DFT (PBEsol) predicts that RbKSeS [P3m1] has an electron effective mass m* of 0.36 m₀.

HSE06 hybrid DFT gives AuGaTe2 [I-42d] (remark: doubtful: the gap is so narrow that the bands may be inverted) an electron effective mass m* of 0.03 m₀.

optB88-vdW gives SrGa2S4 [I422] an electron effective mass m* of 0.42 m₀.

DFT (PBEsol) predicts that ordered Cs0.5Rb0.5AuClF2 [Cm] (remark: doubtful) has an electron effective mass m* of 5.13 m₀.

SG4 predicts that Y2C3N6 [C2/m] has an electron effective mass m* of 0.80 m₀.

WC predicts that ordered Cs0.5K0.5SbO2 [C2] has an electron effective mass m* of 0.81 m₀.

HSE06 hybrid DFT predicts that Rb4ZnP2 [R-3m] has an electron effective mass m* of 0.28 m₀.

SCAN+rVV10 predicts that LiGeNO [Pmmn] (remark: doubtful: the cell isn't fully relaxed) has an electron effective mass m* of 0.33 m₀.

DFT (PBEsol) predicts that BiGaS3 [P2_1/m] has an electron effective mass m* of 0.36 m₀.

DFT-LDA predicts that BeOsSi [I4mm] has an electron effective mass m* of 0.51 m₀.

r2SCAN+D3(BJ) gives CsNaCdS2 [I-4m2] an electron effective mass m* of 0.28 m₀.

r2SCAN+D3(BJ)-ATM gives Sr2ScO3Cl [P4/nmm] an electron effective mass m* of 0.52 m₀.

r2SCAN meta-GGA predicts that ordered Cd0.2Hg0.4Zn0.4Se [Imm2] has an electron effective mass m* of 0.05 m₀.

DFT (PBEsol) predicts that Sr2SiO4 [P21/m] has an electron effective mass m* of 0.44 m₀.

mBJ gives VInAsF6 [P3] an electron effective mass m* of 2.14 m₀.

HSE06 hybrid DFT predicts that C3Ge2Si [Imm2] has an electron effective mass m* of 0.36 m₀.

HLE16 gives ordered Mg1.5Zn0.5GeO4 [R-3m] an electron effective mass m* of 0.38 m₀.

mTASK gives Na6AgAuO2 [P-6m2] an electron effective mass m* of 1.75 m₀.

AK13 gives ordered NaLiS0.5Se0.5 [P4mm] (remark: doubtful) an electron effective mass m* of 0.56 m₀.

r2SCAN meta-GGA predicts that SnZn3TeSe3 [Pm] has an electron effective mass m* of 0.31 m₀.

GLLB-SC gives ordered Mg0.25Hg0.75S [P-4m2] an electron effective mass m* of 0.11 m₀.

DFT (PBEsol) gives ordered Al0.2In0.8P0.8Sb0.2 [P1] an electron effective mass m* of 0.06 m₀.

DFT (PBEsol) predicts that LuInGa2N4 [P3m1] has an electron effective mass m* of 0.14 m₀.

PBEsol+D3(BJ) gives ordered Mg0.2Cd0.8Se [I-4] an electron effective mass m* of 0.10 m₀.

rVV10 gives Cu2C4N2H4IBr [P1] (remark: doubtful: two programs disagree under rVV10) an electron effective mass m* of 2.10 m₀.

DFT (PBEsol) gives Sc2C3N6 [C2/m] an electron effective mass m* of 0.81 m₀.

r2SCAN+D3(BJ) gives ZrGeS3Se [Cmc2_1] an electron effective mass m* of 0.61 m₀.

r2SCAN meta-GGA gives InGaAlBAs3N [P1] an electron effective mass m* of 0.19 m₀.

HSE06 hybrid DFT gives InGa2Al3P6 [P3m1] an electron effective mass m* of 0.31 m₀.

r2SCAN+rVV10 gives NaScGeO4 [I-4] an electron effective mass m* of 0.56 m₀.

DFT (PBEsol) gives Na2CuAg3Cl6 [C2] an electron effective mass m* of 0.33 m₀.

sX-LDA predicts that CsTlSe [P4/nmm] has an electron effective mass m* of 0.43 m₀.